Simulation summary

compound; case; functional; remark; result
amorphous SiO_x (x = 1.75) in a supercell of composition Si₄₀O₇₀; one H2 molecule, most favorable site in one cell, center to nearest glass atom 3.14 Å before insertion, shortest contact after insertion 2.94 Å for H–O; PBE0-D3(BJ) on r2SCAN+rVV10 geometries; "not checked against measurements; the glass is a bond-switching model"; E_sol (vs. free gas, < 0 if bound) -0.16 eV
slab model of the orthorhombic Pca21 ZrO₂ (001) surface (free-standing, 3 cation layers); polar axis: c, cell area: 27 Å², adsorbed H₂O: 2 per face, H⁺ moved from positive to negative face: 1; PBEsol on r2SCAN+rVV10 geometries; "not checked against measurements; rough, as the bare film leaves this phase"; ΔE per cell for H₂O uptake by the bare film (ΔE < 0 is favorable) -5.502 eV